Calculated properties

* CdZn₃O₄ in #160, +0.75% biaxial strain in the (0001) plane: DFT (PBEsol) strain energy 0.779 meV/atom, mean in-plane normal stress in the tension-positive convention 1.456 GPa
* Rb₂PtC₂ in #164, on the lattice of Cs2PtC2: CHGNet 0.3.0 (machine-learned potential) lowest optical-branch frequency at the BZ center (negative for an imaginary mode) 11.93 1/cm